Simulation summary

Within r2SCAN+rVV10, Tl3Cu8S8 (I4/mmm, #139) is found to have an E_f of -0.3 eV per atom.
Within r²SCAN, NiMn(CN)2 (R-3m, #166) is found to have a largest atom-resolved magnetic moment of 4.05 μB, a μ0M of 0.00 T, a magnitude of the spin polarization at the Fermi level of 0.0 % and an energy gain of the FM state over the most stable alternative spin configuration of -7 meV per magnetic atom.
CsSrVO4 (P21/m, #11) was studied in GGA-PBE, where its cell volume per atom equals 21 A^3/atom.
Experiment gives BaCoF4 (Cmc21) an ordered moment of 3.4 μB (for Co, 4.7 K). BaCoF4 (Cmc21) was studied in GGA-PBE, where its largest atom-resolved magnetic moment equals 2.50 μB, its μ0M equals 0.00 T and its energy gain of the FM state over the most stable alternative spin configuration equals -53 meV per magnetic atom.